DFT results

bare AlN(10-10), Xe atom (bonded to Al of the surface) of reacted XeF2 (split into Xe (on Al) and 2 × F (on Al)), coverage 1.08 per nm² by r2SCAN on r2SCAN+rVV10 geometries (remark: other products may be lower) -> ground-state QTAIM charge of Xe 0.02 e, Xe Bader charge (core-hole state, incl. hole charge) 0.91 e, adsorbate's uptake of Bader electrons in response to core ionisation (overstates the charge transfer) 0.12
bare monoclinic HfO2(-111), surface O atom (bonded to 3 Hf, and to Cl of the adsorbate; 0.5 Å below the adsorbate-free surface's top heavy atom) beside intact adsorbed ClF3, coverage 0.76 per nm² by HSE06 ΔSCF on r2SCAN+rVV10 geometries (remark: its lab check passed, but had no case like this; at best metastable, as a reacted form is lower) -> O 1s BE (vs. E_vac of the adsorbate-free surface, one-point calibration to experiment) 536.27 eV, O 1s CLS relative to the substrate component 0.79 eV
(2×1)-reconstructed Si(100) surface with each dimer atom capped by one H, Sb atom (in Cl2Sb; bonded to 2 Cl, and to Si of the surface) of the adsorbed product of the step Si-H* + SbCl3 → Si-SbCl2* + HCl, surface coverage 0.85 nm⁻² by r2SCAN on r2SCAN+rVV10 geometries (remark: the product may have lower forms) -> ground-state QTAIM charge of Sb 0.99 e
aqueous oxidation of the Si-Si bond of Si(OH)3-SiH2PH2 (a cluster model of phosphorus-doped silicon) by peracetic acid, 3 more waters included explicitly, 1 mol dm⁻³ etchant, oxidation proceeds stepwise by r2SCAN-D4/SMD//B3LYP-D4 (remark: this method missed its lab check; the change with temperature is unreliable) -> log10 of the pseudo-first-order Eyring rate constant per bond in s⁻¹ at 80 °C and 1 mol/L etchant 1.1
Ge(110) with a monolayer of H (one on each outermost Ge atom), etch step (*Ge)(*GeH)2Ge• + XeF2(g) → (*Ge)(*GeH)2GeF + XeF(g) (the dangling bond taking F from XeF2), cell area 1.36 nm² by r2SCAN+rVV10 (remark: this method missed its lab check on barriers; no saddle was found; semilocal DFT tends to lower or remove radicals' barriers; the barrier from the intact adsorbed state is unknown) -> forward barrier from the starting geometry of the path 0.00 eV
adsorbed RhF6 on Rh(111) with preadsorbed Si at 9.9 atoms/nm², supercell area of 1.01 nm² by rev-vdW-DF2 (remark: an adsorbed state may be short-lived; it may split as it lands) -> d(Rh_ads–Si_surf), shortest 2.82 Å, d(F_ads–Si_surf), shortest 1.63 Å, r_max(Rh–F), adsorbate-internal bonds 2.33 Å
amorphous WO3 network, reaction W-O + HCl → W-Cl + H-O of one molecule with one W-O bond, at one 1.7 Å bond picked for a low transition state, with the attacked W bonded to 5 O, and the leaving O to 1 W, in the product by r2SCAN+rVV10 (remark: a learned potential made the glass; other bonds change too; its cells are open ones, with large voids; the attacked bond doesn't fully break) -> attacked-W Bader charge 3.08 e, Bader charge on the leaving O atom -1.13 e, QTAIM charge of the molecule's Cl atom -0.57 e, Bader charge q(H) of the transferred atom 0.68 e
reaction HI* → H* + I* on Ru(0001) precovered with 1.9 (Cp) per nm², supercell area of 1.59 nm² by harmonic transition-state theory on optB88-vdW//rev-vdW-DF2 (remark: the same calculation in rev-vdW-DF2 missed its lab check on clean surfaces' barriers) -> log10 k_fwd (s⁻¹) at 200 °C 10.7, log10 k_fwd (s⁻¹) at 300 °C 11.0, log10 k_fwd (s⁻¹) at 400 °C 11.3, log10 of the reverse reaction rate per site in s⁻¹ at unit coverages and 300 °C -7.8
amorphous Ga-Zn oxide (Ga:Zn = 1:1), O atom (of a hydroxyl; neighbours Ga at 1.83 Å (which has 4 O), Zn at 2.00 Å (4 O); H at 1.035 Å; 1.04 Å from the defect) at interstitial H (charge +1; as a hydroxyl; nearest metals Ga at 2.3 Å, Zn at 2.3 Å, Ga at 2.4 Å, Ga at 2.6 Å and Zn at 2.8 Å) by r2SCAN with half a core hole (remark: such values missed their lab check; a learned potential made the glass) -> oxygen K-edge absorption threshold shift ΔE relative to the same atom in the absence of the defect 1.88 eV, shift in the center of gravity of the O K-edge absorption relative to the same atom without the defect 1.33 eV
amorphous In-Ga mixed oxide with a molar In-to-Ga ratio of 1:1, In atom (bonded to 5 O; 3.56 Å from the defect) at an O vacancy (charge +2; the missing O was bonded to 1 In and 2 Ga; nearest metals Ga at 2.1 Å, In at 2.3 Å, Ga at 2.4 Å, Ga at 3.0 Å and In at 3.5 Å) by LAK on r2SCAN geometries (remark: such values missed their lab check, which had only other elements; a learned potential made the glass) -> ¹¹⁵In C_Q -240 MHz
the gas-phase insertion SiH2I2 + SiHCl → SiH2ClSiHI2 by PW6B95-D3(BJ)//ωB97X-D3(BJ) -> enthalpy of reaction at 298 K -196.1 kJ mol⁻¹
ligand-exchange intermediate for Ti(CH3)Cl3(g) + Al(C2H5)3(g) → Ti(C2H5)Cl3(g) + Al(C2H5)2(CH3)(g), on the singlet surface, new bonds made with the old ones still present by PW6B95-D3(BJ)//ωB97X-D3(BJ) (remark: not checked against measurements) -> relative enthalpy at 298 K (vs. separated reactants) -53.3 kJ mol⁻¹
loss of one H atom from adsorbed CNH2 to the surface, forming CNH* and H*, on Si-terminated Mo5Si3(110) by harmonic transition-state theory on optB88-vdW//rev-vdW-DF2 (remark: the same calculation in rev-vdW-DF2 missed its lab check on barriers) -> log10 k_fwd (s⁻¹) at 200 °C -2.2, log10 k_fwd (s⁻¹) at 300 °C 0.4, log10 k_fwd (s⁻¹) at 400 °C 2.2, log10 of the reverse reaction rate per site in s⁻¹ at unit coverages and 300 °C 2.6
gas-phase dissociative ionization e⁻ + SbCl3(PMe3) → SbCl2(PMe3)⁺ + Cl + 2 e⁻ by ωB97M-V//ωB97X-D3(BJ) (remark: not checked against measurements) -> 0 K thermochemical limit for the reaction 9.13 eV
gas-phase reaction MoO2(acac)2 + SiH3NHSiH3 → MoO(N(SiH3)2)(acac)2(OH), second reactant: a molecular model of an imide bridge; surface modeled: silicon nitride; acac: acetylacetonate by transition-state theory with Eckart tunneling on ωB97M-V//ωB97X-D3(BJ) (remark: not checked against measurements; part of the path wasn't followed, so the barrier may be higher) -> base-10 logarithm of the limiting high-pressure rate constant k∞ in cm³ molecule⁻¹ s⁻¹ at 100 °C -33.6, base-10 logarithm of the limiting high-pressure rate constant k∞ in cm³ molecule⁻¹ s⁻¹ at 200 °C -30.1, base-10 logarithm of the limiting high-pressure rate constant k∞ in cm³ molecule⁻¹ s⁻¹ at 300 °C -27.8, base-10 logarithm of the limiting high-pressure rate constant k∞ in cm³ molecule⁻¹ s⁻¹ at 400 °C -26.0
amorphous In-Zn oxide (In:Zn = 1:2), O atom (bonded to 4 Zn; 3.43 Å from the defect) at an O vacancy (charge +2; the missing O was bonded to 1 In and 3 Zn; nearest metals Zn at 1.9 Å, Zn at 2.3 Å, In at 2.3 Å, Zn at 2.6 Å and Zn at 2.9 Å) by HSE06 on r2SCAN geometries (remark: such values missed their lab check; a learned potential made the glass) -> C_Q(¹⁷O) -2.39 MHz
oxidation of the In–As bond in the InAs cluster model In(OH)2(H2O)-AsH2 by H2O2 in aqueous solution, 4 more waters included explicitly, 1 mol dm⁻³ etchant, oxidation proceeds stepwise by ωB97M-V/C-PCM//B3LYP-D4 (remark: this method missed its lab check; probably too high, as this functional overestimates saddles with a long O-O bond; includes the metal's uptake of water; the metal may hold too few waters) -> Gibbs energy of the first transition state relative to the separated reactants, As-O forms, O-O breaks and 2 H transfers, 25 °C 94.7 kJ mol⁻¹
baddeleyite (zirconium(IV) oxide), H at an interstitial site complexed with Y at the Zr position, charge +1, spin 1/2, about C1 symmetry, nucleus: Zr with 7 O at 2.08 to 2.19 Å, 2.08 Å from the atom with the most spin by hybrid DFT (HSE06) (remark: a lower, rearranged state exists; the isotropic part lacks core polarization) -> ⁹¹Zr anisotropic hyperfine coupling constant b (A∥ = a + 2b) -0.80 MHz
bare W(110), reaction CoCp2 → Co(C5H5)* + C5H5* (dissociative adsorption), 1.13 nm² cell by rev-vdW-DF2//r2SCAN+rVV10 (remark: r2SCAN+rVV10 missed its lab check on barriers; a higher saddle may lie on the way; its electronic state is in doubt; the saddle covers only a later part of the step; the saddle covers only part of the step) -> activation energy for the back reaction 2.54 eV
hydroxylated rutile SnO2(110) with 4.7 on-top OH and 4.7 bridging OH per square nanometre, reaction O-H* + SnCl2 → O-SnCl* + HCl (first ligand exchange), 1.29 nm² supercell by HSE06-D3(BJ)//r2SCAN+rVV10 (remark: r2SCAN+rVV10 missed its lab check on barriers; a lower path may exist; other bonds change too; sensitive to the slab's thickness) -> activation energy from the adsorbed state 0.98 eV, energetic span of the reaction path, desorption included (largest rise from any state to a later one) 1.34 eV
alpha-aluminum(III) oxide (R-3c), N at the O position complexed with Ge at the Al position, charge +1, spin 1/2, about C1 symmetry, nucleus: Al with 5 O at 1.86 to 1.98 Å and 1 N at 1.92 Å, 1.92 Å from the atom with the most spin by hybrid DFT (HSE06) (remark: the isotropic part lacks core polarization) -> principal ²⁷Al hyperfine coupling of smallest magnitude -18.9 MHz, intermediate-magnitude principal value of the ²⁷Al hyperfine tensor -22.3 MHz, principal ²⁷Al hyperfine coupling of largest magnitude -22.5 MHz
bixbyite In2O3 (Ia-3), Mg on In's site next to Si on In's site, charge +1, spin 1/2, on the In site with 6 O at a mean 2.18 Å and the In site with 6 O at a mean 2.19 Å, about C1 symmetry, nucleus: Mg with 5 O at 2.06 to 2.15 Å, part of the defect, 2.13 Å from the atom with the most spin by PBEsol on HSE06 geometries (remark: a lower, rearranged state exists) -> magnesium-25 quadrupole coupling constant eQV_zz/h 7.99 MHz, local spin population from Voronoi analysis -0.004 electrons
gas-phase insertion reaction of SiHCl with NiCl2 giving Ni(SiHCl2)Cl by collision theory for hard spheres 5 Å across (remark: not checked against measurements; no saddle was found, and the real rate may be far lower; needs a change of spin, so may be far slower; may be far slower at low pressure) -> log10 of the upper limit to the high-pressure rate constant (cm³ molecule⁻¹ s⁻¹) for the triplet pathway at 100 °C -9.5, log10 of the upper limit to the high-pressure rate constant (cm³ molecule⁻¹ s⁻¹) for the triplet pathway at 200 °C -9.4, log10 of the upper limit to the high-pressure rate constant (cm³ molecule⁻¹ s⁻¹) for the triplet pathway at 300 °C -9.4, log10 of the upper limit to the high-pressure rate constant (cm³ molecule⁻¹ s⁻¹) for the triplet pathway at 400 °C -9.3
TaCl5 adsorbed on fluorinated anatase TiO2(101), with 5.2 terminal F and 5.2 bridging F per nm², coverage 0.86 per nm², intact by r2SCAN+rVV10 (remark: not checked against measurements) -> energy of adsorption, negative when adsorption is favorable -0.69 eV